## a-SiO2 with an OH site density of 4.1 sites/nm², reaction O-H* + PH3 → O-PH2* + H2, supercell area of 1.45 nm²
r2SCAN+rVV10 results
remark: one patch of a glass that a learned potential made; the slab has a lower form
length of the new P-O bond in the product: 1.64 angstrom